* Nb3Ru4In [R-3m, #166], (0001) plane strained biaxially by +0.75%: HSE12s density of states within about 0.2 eV of the Fermi level 0.655 states/eV per atom, energy relative to the unstrained cell 2.412 meV/atom, mean in-plane stress, positive in tension 3.187 GPa
* TiBrI2 [Ama2, #40], uniaxially strained by +3% along [010], zero transverse strain: DFT-LDA computed band gap 0.0 eV
* CdTi2Mo [P4/mmm]: GGA-PBEsol volume 17 Å³ per atom
* Li4Sn2S5O [Cm]: HSE volume 20 Å³ per atom
* CeCu2Pb2 [I4/mmm, #139]: MS1 computed band gap 0.0 eV
* TiMo3S2Se4Te2 [P3m1, #156]: rev-vdW-DF2 volume 21 Å³ per atom
* MoFeGa [Imm2], spins parallel: GGA-PBEsol lattice constant a 2.821 Å, lattice constant b 2.824 Å, lattice constant c 9.673 Å, density 9.546 g/cm³, mean distance to the nearest neighbour 2.483 Å
* Co4AgIr [P4/mmm, #123]: WC (remark: doubtful: it includes the strain energy of another functional's geometry) formation energy 0.2 eV per atom
* HfZrV4 [Cm], on the lattice of ZrTaV4: GGA-PBEsol density of states within about 0.4 eV of the Fermi level 1.675 states/eV per atom
* CuClI [P-1, #2], P-1-ordered, unlike-pair fraction 54%: LDA+U computed band gap 0.0 eV
* hexagonal CsVCl3: HSE12s net magnetic moment 0.6 μB per atom
* TiCr2MnO8 [Cm, #8]: HSE03 computed band gap 1.3 eV